Calculated properties

HSE gives the (101̄0) surface of intermetallic RhCo (P3̄m1, #164) (11.3 Å thick film) a D(E) averaged from about 0.2 eV below to about 0.2 eV above E_F of 0.497 states/eV per atom, an electron spin polarization in an energy window around E_F of -25.60 % and a maximum atom-resolved spin moment of 2.315 μB.
GGA-PBEsol predicts that HfZr₃CN₃ (P4mm, #99) has a D(E) averaged from about 0.2 eV below to about 0.2 eV above E_F of 0.293 states/eV per atom, a shear modulus (VRH average) of 174.2 GPa, a Young's modulus (Voigt–Reuss–Hill average) of 428.4 GPa, a C11 of 484.8 GPa, a C12 of 197.9 GPa and a C13 of 108.8 GPa.
GGA-PBEsol gives a slab model of the (100) surface of ZrCoBC (approximately 10 Å thick, indexed in the ordered unit cell, with Fe on the outermost Co sites) a D(E) averaged from about 0.2 eV below to about 0.2 eV above E_F of 0.553 states/eV per atom, an electron spin polarization in an energy window around E_F of -36.41 % and a maximum atom-resolved spin moment of 1.952 μB.
rVV10 predicts that the (100) surface of PdAuAgIn (I-4m2) (10.4 Å film) (remark: doubtful) has a D(E) averaged from about 0.2 eV below to about 0.2 eV above E_F of 0.386 states/eV per atom.
r2SCAN+SOC gives the (10-11) surface of WRh3 (P63/mmc) (12.7 Å film) a D(E) averaged from about 0.2 eV below to about 0.2 eV above E_F of 0.911 states/eV per atom.
LDA gives the (110) surface of Ru2PtNiAl4 (P4mm) (10.6 Å film) a D(E) averaged from about 0.2 eV below to about 0.2 eV above E_F of 0.524 states/eV per atom.
r²SCAN gives the (112̄0) surface of intermetallic NbAuAl (P6̄m2, #187) (8.7 Å thick film) a D(E) averaged from about 0.2 eV below to about 0.2 eV above E_F of 0.480 states/eV per atom.
vdW-DF-cx predicts that intermetallic LaIr₂In₂ (I4/mmm, #139) has a D(E) averaged from about 0.2 eV below to about 0.2 eV above E_F of 0.761 states/eV per atom.
r²SCAN gives the (0 1 0) surface of intermetallic Ca₃Co₄Ga₂ (C2/m, #12) (6.1 Å thick film) a D(E) averaged from about 0.2 eV below to about 0.2 eV above E_F of 0.525 states/eV per atom, an electron spin polarization in an energy window around E_F of -21.57 % and a maximum atom-resolved spin moment of 1.686 μB.
optB88-vdW predicts that the (1 0 0) surface of intermetallic SrMg₄Ga₂ (Cmmm, #65) (4.5 Å thick film) (remark: doubtful) has a D(E) averaged from about 0.2 eV below to about 0.2 eV above E_F of 0.588 states/eV per atom.
HSE gives the (0001) surface of intermetallic Mg₃Au₂Ag₂ (R3̄m, #166) (6.7 Å thick film) a D(E) averaged from about 0.2 eV below to about 0.2 eV above E_F of 0.299 states/eV per atom.
r²SCAN predicts that a slab model of the (100) surface of intermetallic ZrMo₄ (parent-cubic {210} orientation, with a thickness of about 7 Å) has a D(E) averaged from about 0.2 eV below to about 0.2 eV above E_F of 0.841 states/eV per atom.